First-principles data

According to HSE06, Hf$_{2}$N$_{2}$Se in Immm, orthorhombic has a theoretical smallest direct gap of 2.901 eV, a median energy of the optical transitions of 6.466 eV and an energy relative to the P63/mmc structure of 34.08 meV/atom.
At the HSE06 level, Ba$_{2}$MgSeO$_{6}$ in Fm-3m, cubic (+2.4% biaxial strain in (001), no Poisson relaxation) shows a theoretical band gap of 2.28 eV.
At the PBEsol level, rhombohedral sodium azide shows a volume of 14.6 Å³ per atom.
At the optB88-vdW level, SnSiO4 in Cc shows a mean electron effective mass of 0.52 electron masses.
At the PBEsol level, Y3PdNiCuAl3 in P-6 shows a lowest optical phonon at the zone centre (negative if imaginary) of 108.2 cm⁻¹.
At the r2SCAN+rVV10 level, RuF2Br2 in Cmmm (remark: not the ground state) shows a bulk modulus of 24 GPa.
At the HSE06 level, Zr$_{2}$BAs in Cmcm, orthorhombic shows a lowest optical phonon at the zone centre (negative if imaginary) of 77.75 cm⁻¹.
According to HSE06, Ni3Cu2Al in C2/m (remark: doubtful: the k-mesh, or the interpolation on it, may be too coarse) has a density of states within about 0.2 eV of the Fermi level of 0.222 states/eV per atom.